Computed values

a pair of neutral Sn and W atoms in vacuum (lowest-energy spin-unrestricted solution found) was studied in scalar-relativistic r²SCAN, where its net number of unpaired spins (0.4 Å apart) equals 4, its net number of unpaired spins (0.45 Å apart) equals 2, its net number of unpaired spins (0.6 Å apart) equals 0.00, its net number of unpaired spins (0.7 Å apart) equals 0.00, its net number of unpaired spins (0.8 Å apart) equals 0.00 and its net number of unpaired spins (0.9 Å apart) equals 0.00.
D022 HfAl3 (r2SCAN-relaxed structure) was studied in r²SCAN with spin–orbit coupling, where its mean Fermi velocity equals 7.76 ×10⁵ m/s.
Within rev-vdW-DF2, the reaction Ti(CH3)Cl3(g) + 9/2 [Al(CH3)2Cl]2(g) → Al3Ti(s) + 6 Al(CH3)Cl2(g) + 13 CH3(g) (remark: this method missed its lab check, putting depositions too far uphill) is found to have an electronic reaction energy of 28.57 eV, a reaction free energy with each gas at 1 bar (200 °C) of 17.61 eV, a reaction free energy with each gas at 1 bar (300 °C) of 15.63 eV and a reaction free energy with each gas at 1 bar (400 °C) of 13.67 eV.
one added water molecule (whole or as two hydroxyls) in amorphous Ga-Zn oxide (Ga:Zn = 1:2) (at a site beside a void where it rests at charge 0 as two hydroxyls, with O bonded to Ga at 1.92 Å, Zn at 2.13 Å, Zn at 2.16 Å, and O bonded to Ga at 1.86 Å, Zn at 2.16 Å) was studied in DD-PBE0 (remark: a learned potential made the glass; not checked against measurements, and a related check on crystals missed; one site in one model), where its energy as two hydroxyls less that as the whole molecule equals -0.14 eV.